We ran GGA-PBEsol on TaNbSi [P3m1] and found that its direction-averaged ρλ is 12.36 10⁻¹⁶ Ω m², its product of resistivity and electron mean free path in the ab plane is 11.15 10⁻¹⁶ Ω m², its ρλ along the c-axis is 15.77 10⁻¹⁶ Ω m², its ν<sub>VRH</sub> is 0.395, its polycrystalline longitudinal elastic wave velocity v<sub>l</sub> is 4.785 km s⁻¹ and its aggregate shear-wave velocity V<sub>S</sub> is 1.994 km s⁻¹.

We ran GGA-PBEsol on orthorhombic BaPd [Cmcm] and found that its calculated density is 7.010 g/cm3, its mean NN distance is 3.020 Å, its lattice parameter b is 11.55 Å, its cell parameter along the c axis is 4.595 Å and its mean distance between the barium site and the 7 closest atoms is 3.275 Å.

We ran GGA-PBEsol on MgCu2-type BaRh<sub>2</sub> and found that its enthalpy of formation is -0.10 eV/atom.

When wurtzite AlN [P63mc] is calculated with rSCAN, the calculated direct gap E<sub>g</sub>,dir is 4.893 eV. Measurements on it find a band gap of 6.02 eV (298 K, direct).

When cristobalite-type BAsO<sub>4</sub> (under biaxial strain of +1% in the (001) plane) is calculated with PBE+D3(BJ), the calculated direct gap E<sub>g</sub>,dir is 4.753 eV.

We ran r²SCAN on CsCl-type ZrRu (under biaxial strain of +1.5% in the (001) plane) and found that its calculated band gap is 0.00 eV.

We ran GGA-PBEsol on hcp Lu (remark: doubtful) and found that its near-Fermi-level density of states (DOS, window half-width ≈ 0.2 eV) is 1.629 states/eV per atom.

When tetragonal InGaN<sub>2</sub> [P-4m2] is calculated with PET-OMat-S (machine-learned potential), the enthalpy of formation is -0.19 eV/atom.

When NbC [P63/mmc] is calculated with BLYP, the near-Fermi-level density of states (DOS, window half-width ≈ 0.2 eV) is 0.518 states/eV per atom.

When cubic LiIn [Pm-3m] is calculated with GGA-PBEsol, the calculated density is 5.407 g/cm3, the mean NN distance is 2.896 Å, the cell length a is 3.344 Å and the mean distance between the indium site and the 8 closest atoms is 2.896 Å. When LiIn (Fd-3m) is measured, the density is 5.158 g/cm³ (single crystal, 293 K).

When B19 WIr [Pmma] (under biaxial strain of -0.75% in the (001) plane) is calculated with GGA-PBEsol, the longest W–neighbour distance in the first coordination sphere is 2.793 Å and the strain perpendicular to the (001) plane is 0.496 %.

We ran r²SCAN on cubic SnGe [F-43m] (under biaxial strain of +1.6% in the (001) plane) and found that its calculated band gap is 0.00 eV.